Calculated properties

Task: estimate the SG4 result for Pd₅Au(1 0 0) (Cmmm) (7.8 Å film).
Answer: electronic DOS in a window of about ±0.2 eV centered on the Fermi energy 1.907 states/eV per atom

Task: estimate the HSE06 result for the (010) surface of Ba6IrO2 (C2/m) (4.4 Å film).
Answer: electronic DOS in a window of about ±0.2 eV centered on the Fermi energy 0.596 states/eV per atom

Task: estimate the r2SCAN result for Sc2Rh5B2Si (P4/mbm).
Answer: electronic DOS in a window of about ±0.4 eV centered on the Fermi energy 0.251 states/eV per atom

Q: What does LDA give for a Cd_Al center (site 1 of 3) in PtCuAl₆ (Pmmm) (1 in 24)?
A: The electronic DOS in a window of about ±0.4 eV centered on the Fermi energy is 0.378 states/eV per atom.

Q: What does PBEsol give for calcium ruthenium trioxide(0 0 1) (Pnma) (7.9 Å film) (remark: doubtful)?
A: The vacuum work function is 4.26 eV.

Task: estimate the HSE06 result for a neutral Cd-on-Po antisite in Cs2Cd2SPo2 (C2/m) (28-atom cell, from the pure elements) (remark: doubtful: it includes the strain energy of another functional's geometry).
Answer: E_form 2.75 eV

Task: estimate the r2SCAN+rVV10 result for the (010) surface of MnPt2Zn8 (Immm) (10.5 Å film) (remark: not the ground state).
Answer: total magnetic moment per atom 0.35 μB per atom

Task: estimate the r2SCAN result for a neutral V_F center (site 3 of 6) in a sheet of ZnBi₂F₁₂ (30-atom cell, from the pure elements) (remark: doubtful: it includes the strain energy of another functional's geometry).
Answer: E_form 2.13 eV

Q: What does r2SCAN give for IrCo₂AgAl₄(11-20) (R-3m) (10.4 Å film)?
A: The average nearest-neighbor distance ⟨dNN⟩ is 2.483 Å, the height difference between the highest and lowest nuclei in the film is 8.800 Å and the minimum atomic pair distance r_min is 2.378 Å.

Q: What does PBEsol give for Sc₂ZrAl₅ (I4/mmm) (remark: without LO-TO splitting)?
A: The highest optical phonon frequency at Γ is 309 cm-1.

Task: estimate the r2SCAN-L result for a neutral V_Zn center (site 2 of 3) in Sc₂Zn₃O₆ (R3m) (44-atom cell).
Answer: calculated width of the largest electronic gap close to EF 2.121 eV and calculated energy separation between the highest filled and lowest empty states 0.100 eV

Q: What does PBEsol+D3 give for Ga₃Al₃Sb₂PAs₃(0 1 0) (Cm) (18.4 Å film)?
A: The ionization energy is 4.81 eV.

Task: estimate the r2SCAN+rVV10 result for the (001) surface of V3Zn2N (P4132) (8.1 Å film).
Answer: surface energy σ 3.19 J/m^2

Q: What does HSE06 give for Zr₃GaC₂ (P6₃/mmc)?
A: The electronic DOS in a window of about ±0.4 eV centered on the Fermi energy is 0.202 states/eV per atom.

Q: What does MGGAC give for a neutral V_Ru center (next to 8 Si) in Ru₈GeSi₇ (P4/mmm) (32-atom cell)?
A: The electronic DOS in a window of about ±0.4 eV centered on the Fermi energy is 0.239 states/eV per atom.

Q: What does MACE-MPA-0+D3(BJ) (machine-learned potential) give for Sr₈S₂TeSe₅ (Immm)?
A: The S-wave velocity of the polycrystalline material is 2.593 km/s and the Debye characteristic temperature from elastic data is 275.1 K.